Computed values

r²SCAN+D4 run on As2 B4 P1 Sb1 (R3m), neutral point defect Sb_P, 32-atom supercell finished: calculated widest DOS gap near the Fermi level EF = 0.740 eV, calculated E_gap (HOMO-LUMO) = 0.740 eV